Computed values

Oxygen on the nitrogen site (O_N) (site 4 of 4) in rhombohedral YSc7N8 (R-3m) (4.17% O-doped) was studied in DFT (PBE), where its theoretical HOMO-LUMO gap equals 0.000 eV.

Within PET-OMat-S (machine-learned potential), a (11-20) slab of hexagonal MnFe3 (P-6m2) (6.1 Å thick) is found to have an E_surf of 2.8 J m⁻².